Calculations on a Cu_Pd center in MnP-type palladium monosilicide (1 in 16) with HSE06 yield a density of states within about 0.4 eV of the Fermi energy of 0.231 states/eV per atom.
Calculations on Cr8Ru5(10-11) surface in #166 (3.9 Å film) with mBEEF yield a density of states within about 0.2 eV of the Fermi energy of 1.019 states/eV per atom.